Simulation summary

Formula  Case  Functional  Remark  Calculated energy band gap (counting any defect levels) [eV]
wurtzite Ga0.75Sc0.25N doped with 16.7% Lu on the cation sites  zero external stress, random alloy modelled by one Ga28Sc12Lu8N48 SQS  DFT-HSE06  this method missed its lab check  3.46